Computed values

When Be13C5N2 (R3m, rhombohedral) is calculated with r2SCAN, the ρ_calc is 2.51 g/cm3 and the E_coh is 5.32 eV per atom.
We ran r2SCAN+rVV10 on TaCo3CuAs4 (P21/m, monoclinic) and found that its ρ_calc is 9.52 g/cm3, its E_compound − E_competing phases is 66 meV/atom, its E_coh is 4.66 eV per atom and its total DOS at the Fermi energy is 0.41 per eV per atom.